| Compound | Space group | System | Method | Remark | Result | lab value |
|---|---|---|---|---|---|---|
| HfTiCN | P4mm, tetragonal | Zr atom occupying a Ti lattice site (ZrTi) (next to 5 C and 1 N), substitution level 1/12 | r2SCAN meta-GGA | - | electronic density of states near the Fermi level (within about 0.4 eV) 0.276 states/eV per atom | - |
| AlV₅ | Cmmm, orthorhombic | (100) surface, 4.3 Å thick layer | HSE06 hybrid DFT | - | work function Φ 4.83 eV | - |
| NiLa₂ | C2/m, monoclinic | - | DFT (PBEsol) | - | volume 25.9 Å³/atom | - |
| CuAg | P4/mmm, tetragonal | - | DFT (PBEsol) | - | compression modulus 136 GPa | - |
| AlB2 | P6/mmm | Au substituting for Al, 1 in 24 | HSEsol+SOC | - | electronic density of states near the Fermi level (within about 0.4 eV) 0.117 states/eV per atom | - |
| Al₂Ga₅N₅P₂ | Cm, monoclinic | - | PET-MAD-S 1.6 (machine-learned potential) | - | formation enthalpy -0.64 eV/atom | - |
| Ni₅Co₄ | I4/mmm, tetragonal | (100) surface, 11.0 Å thick layer | DFT-LDA | - | net magnetization 1.09 μ_B/atom | - |
| PbIn₂F₄ | I4/mmm, tetragonal | atomically thin sheet, 1L | r2SCAN+rVV10 | - | formation enthalpy -2.10 eV/atom | - |
| PdCo₄ | R3̄m, rhombohedral | (112̄0) surface, 8.9 Å thick layer | HSE06 hybrid DFT | - | theoretical E_g 0.00 eV | - |
| SnO2 | P6222 | - | r2SCAN meta-GGA | - | formation enthalpy -1.39 eV/atom | SnO2 (P42/mnm): formation enthalpy -138.2 kcal/mol |
| W2MoSi5C8 | R3m | Ge substituting for C (site 1 of 8), 12.5% Ge | r2SCAN meta-GGA | - | lattice parameter a 3.095 Å; lattice parameter c 70.03 Å; average of the 3 shortest interatomic distances from the doping site 2.518 Å; change in cell volume per atom 7.095 % | - |
| SrGe₂O₅ | P1̄, triclinic | - | MACE-MPA-0 (machine-learned potential) | - | compression modulus 118 GPa | - |
| Ga₁₁Al₂Ag₁₃O₂₆ | P1̄, triclinic | dopants far apart | PBE0 | - | theoretical maximum bandgap in the neighbourhood of the Fermi energy 2.880 eV; theoretical electronic gap between occupied and empty levels 2.880 eV | - |
| Pb3SSe2 | C2/m | - | DFT (PBEsol) | - | volume 27.5 Å³/atom | - |
| Cs₃H₂F | Immm, orthorhombic | - | HSE06 hybrid DFT | - | isotropic shear modulus μ (Hill approximation) 8.05 GPa; Young's modulus (Voigt–Reuss–Hill average) 19.94 GPa; VRH Poisson's ratio 0.238; speed of sound (longitudinal, polycrystalline) 2.492 km/s; polycrystalline shear wave velocity 1.460 km/s; Debye characteristic temperature from elastic data 153.8 K | - |
| Al₂GaInB₂Sb₆ | C2, monoclinic | - | r2SCAN meta-GGA | - | compression modulus 62 GPa | - |
| NiPt₃Fe₄ | P4/mmm, tetragonal | (110) surface, 7.5 Å thick layer | DFT-LDA | - | work function Φ 4.91 eV | - |
| CaFeNiAs2 | I-4m2 | (100) surface, 4.0 Å film | PBEsol+DMFT | not the ground state | largest local d moment surviving at long times in the paramagnet 2.284 μ_B; max. instantaneous d moment 2.549 μ_B | - |
| Y2IrSi2 | P4/mbm | (100) surface, 6.4 Å film | r2SCAN meta-GGA | - | specific surface energy 1.59 J/m² | - |
| Sn₄Pt₃IrMn₄ | P4̄3m, cubic | - | r2SCAN meta-GGA | - | electronic density of states near the Fermi level (within about 0.4 eV) 0.565 states/eV per atom; spin polarization near the Fermi level -21.34 %; isotropic shear modulus μ (Hill approximation) 30.41 GPa; Young's modulus (Voigt–Reuss–Hill average) 83.89 GPa; highest spin magnetic moment among all atomic sites 4.134 μ_B; ΔH_mix relative to MnPtSn (F4̄3m) and MnIrSn (F4̄3m) 1.019 meV/atom | - |
| ZrSb | Cmcm, orthorhombic | (010) surface, 10.4 Å thick layer | DFT (PBEsol) | - | electronic density of states near the Fermi level (within about 0.2 eV) 0.730 states/eV per atom | - |
| Sr₂BaNa₃AsSb₂ | Amm2, orthorhombic | - | DFT (PBEsol) | - | formation enthalpy -0.85 eV/atom | - |
| Mg5Rh6Bi | - | (010) film, about 13 Å thick ({110} on the underlying cubic axes), with Cd for the outermost Mg | r2SCAN meta-GGA | doubtful | electronic density of states near the Fermi level (within about 0.2 eV) 0.432 states/eV per atom | - |
| ZrAsS | Immm, orthorhombic | (100) surface, 3.6 Å thick layer | DFT-LDA | - | electronic density of states near the Fermi level (within about 0.2 eV) 0.177 states/eV per atom | - |